RPBE on rescaled rev-vdW-DF2 geometries gives interstitial H in the Mo(110) subsurface (most stable subsurface site at depths of 2.15 to 4.3 Å, 1.8 H per nm²) an absorption energy per H atom with respect to H2 gas (negative when exothermic) of 0.73 eV.